First-principles data

## InGaZnO<sub>4</sub> (amorphous, 6.9 surface OH per nm²), N atom (in C10H31N5Ta; bonded to H, 2 C and Ta; donating an H bond to O) of reacted Ta(NMe2)5 (turned into C10H31N5Ta (with H from the slab, on Ga and O)), coverage 0.86 per nm²
PBEsol ΔSCF on r²SCAN+rVV10 geometries results
remark: not checked against measurements; one small patch, and a learned potential made the glass; the surface is metastable, as it has a lower form; other products may be lower
core-level N 1s binding-energy shift (relative to N bonded to 2 C and Ta in gaseous Ta(NMe2)5, the mean over its unlike such atoms): 0.87 eV

## otherwise uncovered Si(001)-2×1 surface, one C atom buried just below the reacting site, reaction SiH2Cl* → SiHCl* + H* (decomposition of an adsorbed fragment; the group's H moves to a surface Si atom that is three or more bonds from its site, and its Si atom bonds to a surface Si atom that is two bonds from its site) at the two atoms of one dimer (Si-SiH2Cl and Si-Cl), 2.36 nm² cell
HSE06-D3(BJ)//r²SCAN+rVV10 results
remark: r2SCAN+rVV10 missed its lab check on barriers
reaction barrier: 1.09 eV

## amorphous HfO2 with 6.7 OH per nm², reaction O-H* + Ru(C6H6)(chd) → O-Ru(C6H6)(chd·H)* (Ru(C6H6)(chd) = (benzene)(1,3-cyclohexadiene)ruthenium), 1.19 nm² cell, gas at 10 Pa
transition-state theory on HSE06-D3(BJ)//r²SCAN+rVV10 results
remark: r2SCAN+rVV10 missed its lab check on sticking probabilities; a lower path may exist; one patch of a glass that a learned potential made; the product can fall back, so it assumes a further step that takes 1 s
log10(net TOF / s⁻¹) at 150 °C, without competing reactions: -11.5
log10(net TOF / s⁻¹) at 250 °C, without competing reactions: -9.8
log10(net TOF / s⁻¹) at 350 °C, without competing reactions: -10.4
log10(net TOF / s⁻¹) at 450 °C, without competing reactions: -11.0

## a-SiO<sub>2</sub> with an OH site density of 4.1 sites/nm², reaction O-H* + MoCp2H2 → O-MoH(C5H5)2* + H2 (MoCp2H2 = bis(cyclopentadienyl)dihydridomolybdenum) at a full inhibitor layer of bis(dimethylamino)dimethylsilane (bound by SiMe2(NMe2)2 + H* → SiC4H12N* + C2H7N; 2.1 per nm²), less one molecule per cell,, 1.45 nm² cell
r²SCAN+rVV10 results
remark: a spectator ligand has slipped on or left its metal; includes a rearrangement of the surface; one patch of a glass that a learned potential made; the reference layer relaxed to a lower form; the slab has a lower form
partial charge of the reacting O atom at the transition state from Bader analysis: -1.45 e
partial charge of the reacting Mo atom at the transition state from Bader analysis: 1.50 e

## OZn (P6<sub>3</sub>mc, No. 186), wurtzite structure, in tension along [10-10], other stresses relaxed
DFT (r2SCAN) results
deformation energy ΔE at 13.8% strain in tension: 85.3 meV atom⁻¹
deformation energy ΔE at 14.5% strain in tension: 94.0 meV atom⁻¹
deformation energy ΔE at 15% strain in tension: 99.9 meV atom⁻¹

## isolated neutral Mn–In atom pair, lowest electronic state found, spin-unrestricted
scalar-relativistic r²SCAN results
number of unpaired electrons (n<sub>α</sub> − n<sub>β</sub>) at r = 0.3 Å: 2
number of unpaired electrons (n<sub>α</sub> − n<sub>β</sub>) at r = 0.35 Å: 0.00
number of unpaired electrons (n<sub>α</sub> − n<sub>β</sub>) at r = 0.4 Å: 0.00
number of unpaired electrons (n<sub>α</sub> − n<sub>β</sub>) at r = 0.5 Å: 0.00
number of unpaired electrons (n<sub>α</sub> − n<sub>β</sub>) at r = 0.6 Å: 0.00
number of unpaired electrons (n<sub>α</sub> − n<sub>β</sub>) at r = 0.7 Å: 0.00

## single Mo adatom on the Ta_0.75Cr_0.25 top layer of Ta(110)
transition-state theory on r²SCAN+rVV10 with PBEsol's prefactor results
remark: not checked against measurements; the added element's arrangement is assumed
hopping rate per path in the easiest direction at 25 °C: 2.1e-12 s⁻¹
hopping rate per path in the easiest direction at 100 °C: 1.4e-07 s⁻¹
hopping rate per path in the easiest direction at 250 °C: 0.047 s⁻¹
hopping rate per path in the easiest direction at 400 °C: 53 s⁻¹

## amorphous GaZnO_x (Ga/Zn = 5/1), Ga atom (bonded to 4 O; 3.43 Å from the defect) at an O vacancy (charge 0; the missing O was bonded to 3 Ga; nearest metals Ga at 1.5 Å, Ga at 1.6 Å, Ga at 2.2 Å, Ga at 3.4 Å and Ga at 3.7 Å)
DFT (r2SCAN) results
remark: such values missed their lab check; a learned potential made the glass
C_Q(⁷¹Ga): -18.3 MHz
η (EFG): 0.34

## gas-phase dissociation GaMeCl⁻ → GaCl⁻ + CH3
ωB97M-V//ωB97X-D3(BJ) results
remark: not checked against measurements
dissociation energy (T = 0 K): 2.55 eV

## gas-phase ion-pair formation e⁻ + SiI(OMe)2 → Si(OMe)2⁺ + I⁻ + e⁻
r²SCAN-D4//ωB97X-D3(BJ) results
remark: not checked against measurements
thermodynamic threshold (T = 0 K): 6.90 eV

## silicon dangling bond with three oxygen back bonds near the interface between SiO<sub>2</sub> and Si(111) (model 2), 1.2 Å into the amorphous SiO2 from interface 1, Fermi level at the VBM of Si, against H2 molecules
hybrid DFT (HSE06) results
remark: one site in one model; a nearby site is lower; a lower state of another sort isn't counted; not checked against measurements
defect formation energy from the H-passivated site, charge state -1: 3.52 eV

## gas-phase reaction Pt(dmap)2 + H2O → Pt(OH)(dmap) + Hdmap, dmap: 1-dimethylamino-2-propoxo
r²SCAN-D4//PBE0-D3(BJ) results
remark: not checked against measurements; the saddle lies below the separated products; the barrier from the reactants' complex may be much higher
ΔH‡ (298 K), one step, relative to separated reactants: 83.0 kJ/mol

## cyclo[CH<sub>2</sub>CH<sub>2</sub>CH<sub>2</sub>CH<sub>2</sub>CH<sub>2</sub>] surface species on rhodium (211)
r²SCAN+rVV10//rev-vdW-DF2 results
remark: the same calculation in rev-vdW-DF2 missed its lab check on binding energies; the slab's lower magnetic state isn't used
Gibbs free energy change on adsorption (harmonic) at 200 °C and 10 Pa: 0.26 eV
Gibbs free energy change on adsorption (harmonic) at 300 °C and 10 Pa: 0.51 eV
Gibbs free energy change on adsorption (harmonic) at 400 °C and 10 Pa: 0.75 eV

## gas-phase dissociation SiH2(NHtBu)⁺ → SiH2⁺ + NHtBu
ωB97M-V//ωB97X-D3(BJ) results
remark: not checked against measurements
dissociation energy (T = 0 K): 6.06 eV

## elementary step TiI* → Ti* + I* on C49-TiSi<sub>2</sub>(021) with Si termination (cell axes a < c < b)
RPBE//rev-vdW-DF2 results
remark: the surface itself rearranges
activation energy from the adsorbed reactant: 1.06 eV

## amorphous InGaZnO_x (In/Ga/Zn molar ratio 1/4/1), Ga atom (neighbours O at 1.79, 1.83 and 1.89 Å; H at 1.65 Å; nearest metal Ga at 3.17 Å; 1.65 Å from the defect) at an O vacancy holding one H (charge 0; as H on metal; the missing O was bonded to 2 Ga and 1 Zn; nearest metals Ga at 1.7 Å, Ga at 2.0 Å, Zn at 2.2 Å, Ga at 3.3 Å and Ga at 3.3 Å)
LAK on r²SCAN geometries results
remark: a learned potential made the glass; it may ionize in a larger cell; this form is never the stable one in HSE06
N<sub>s</sub>↑ − N<sub>s</sub>↓ in the atom's PAW sphere: 0.038 electrons
p contribution to the atom's net spin in its projector augmented-wave (PAW) sphere: 0.054 electrons
d spin density integrated over the atom's PAW sphere: 0.008 electrons

## gaseous Cu(OAc), name: (acetato)copper
r²SCAN-D4//ωB97X-D3(BJ) results
remark: not checked against measurements; the double hybrid and the other functionals disagree
VIE: 8.40 eV
adiabatic ionization energy: 8.03 eV

## hydrogenated amorphous silicon carbonitride (SiCN:H) with 39% H (modelled as Si36N22C28H54), reaction Si-N + HF → Si-F + H-N of one molecule with one Si-N bond, at one 1.73 Å bond picked as typical, with the attacked Si bonded to 1 H and 3 N, and the leaving N to 3 Si at angles of 100° and 131° to the bond
r²SCAN on r²SCAN+rVV10 geometries results
remark: not checked against measurements; the glass is a bond-switching model
pre-reactive complex energy relative to the separated reactants (free molecule and empty glass): -0.44 eV

## AlN, C replacing N, charge 0, spin 1/2, about Cs symmetry, nucleus: Al with 3 N at 1.87 to 1.92 Å and 1 C at 1.95 Å, 1.95 Å from the atom with the most spin, mean of 2 alike
r²SCAN on HSE06 geometries results
remark: the isotropic part lacks core polarization
isotropic component of the aluminum-27 hyperfine interaction: -8.68 MHz
²⁷Al anisotropic hyperfine constant b (A∥ = a + 2b): 5.21 MHz

## Si, substitutional As dopant neighboring the Cl interstitial, charge 0, atom: Cl with 1 Si at 2.06 Å, part of the defect
HSE06 ΔSCF on r²SCAN geometries results
remark: such values missed their lab check, which had only other elements; one k-point can split like atoms by about 0.3 eV
Cl 2p core-level shift with respect to the chlorine interstitial in the +1 charge state: -1.62 eV

## interstitial H in non-crystalline In-Ga oxide of metal ratio In:Ga = 1:5, 180-atom sample no. 6
DD-PBE0 results
remark: a learned potential made the glass; not checked against measurements
position of the (+1/-1) defect level below the bottom of the conduction band (energetically most favourable site for each charge, hydride centres only at -1): -0.17 eV
+1/-1 transition level depth below the conduction band edge, from the global-minimum site of each charge state: 0.06 eV

## gas-phase reaction e + Mo(OH)<sub>4</sub> → OH⁺ + Mo(OH)<sub>3</sub> + 2e
CCSD(T)//ωB97X-D3(BJ) results
remark: not checked against measurements
thermodynamic threshold (T = 0 K): 16.50 eV

## Be-doped zincblende Al<sub>0.75</sub>Sc<sub>0.25</sub>N (12.5% cation substitution) with charge-compensating vacancies on 4.17% of the N sites, stress-free, one quasi-random Al30Sc12Be6N46 cell
HSE06 on r²SCAN+rVV10 geometries results
remark: not checked against measurements
energy above the wurtzite phase: 87.1 meV per formula unit

## SrNi2P4 (Fddd), r2SCAN structure, axes a < b < c
DFT-PBEsol results
Sharvin conductance per unit area through the (111) plane: 0.315 ×10¹⁵ S/m²

## bond scission in a free Ga(O<sub>2</sub>CH) molecule yielding Ga and O<sub>2</sub>CH
CCSD(T)//ωB97X-D3(BJ) results
remark: not checked against measurements
bond dissociation energy (BDE) at 0 K: 4.89 eV

## aqueous equilibrium [TeOF5]⁻ + HF ⇌ [TeF6(OH)]⁻
LC-ωPBE-D3(BJ)/SMD//B3LYP-D4 with no outer waters results
remark: not checked against measurements, and ωB97M-V/SMD's mean absolute error on binding constants is 8.1 log units
log K at 25 °C: -11.2

## Ga(OH)<sub>4</sub>⁻ (aq), tetrahedral, singlet
B3LYP-D4/C-PCM with no outer waters results
O-H bond distance (most positive H): 0.968 Å
vibrational ZPE: 133.1 kJ/mol
harmonic Ga–ligand symmetric stretching frequency: 567 cm-1
CN(Ga): 4

## dissociation of gaseous ZnCl<sub>2</sub>(OH<sub>2</sub>) into ZnCl<sub>2</sub> and H<sub>2</sub>O
PBE0-D3(BJ)//ωB97X-D3(BJ) results
remark: not checked against measurements
bond dissociation energy (BDE) at 0 K: 0.53 eV

## reaction hfac* → CF3CCHC(CF3)O* + O* on Al-terminated θ-CuAl2(001), hfac: hexafluoroacetylacetonate
harmonic transition-state theory on rev-vdW-DF2 results
remark: this method missed its lab check on barriers; the surface itself rearranges
log10 k<sub>fwd</sub> (s⁻¹) at 200 °C: 10.9
log10 k<sub>fwd</sub> (s⁻¹) at 300 °C: 11.3
log10 k<sub>fwd</sub> (s⁻¹) at 400 °C: 11.6
base-10 logarithm of the per-site reverse rate constant in s⁻¹ at 300 °C and unit coverages: -0.2

## alpha-GeSe (Pnma), Ta on Ge's site
r²SCAN+rVV10 with HSE06 band edges results
remark: spin-orbit coupling matters here, and is left out; less sure for a partly filled d or f shell
ε(1+/3+) − E<sub>v</sub>: 0.38 eV
E<sub>c</sub> − ε(1+/3+): 0.98 eV
ε(0/1+) − E<sub>v</sub>: 0.56 eV
E<sub>c</sub> − ε(0/1+): 0.80 eV
ε(1-/0) − E<sub>v</sub>: 0.97 eV
E<sub>c</sub> − ε(1-/0): 0.39 eV

## Mo<sub>2</sub>N (I4<sub>1</sub>/amd, No. 141), random distribution of Si on the Mo sublattice, 12.0 per 100 lattice sites, or 18% of the Mo sites, atoms at rest, averaged over directions
LDA + Kubo-Greenwood on PBEsol geometries results
remark: not checked against measurements; the perfect host distorts too; even the perfect host changes shape in PBEsol, so it may not keep this structure; a cell changed shape, which a film might not allow
ρ<sub>res</sub>: 138 micro-ohm cm
residual electrical resistivity normalized by defect concentration: 12 μΩ cm per % of sites

## CH<sub>3</sub>N(CH)CH<sub>2</sub>(ads) → CH<sub>3</sub>N(CH)CH(ads) + H(ads) on the Ir(111) surface
optB88-vdW//rev-vdW-DF2 results
remark: not checked against measurements
reaction energy with each species adsorbed separately: -0.16 eV